OFR2 gives cubic NbSi in Fm-3m (remark: doubtful: it includes the strain energy of another functional's geometry) a ΔE (vs. Cmcm phase) of 346.0 meV atom⁻¹.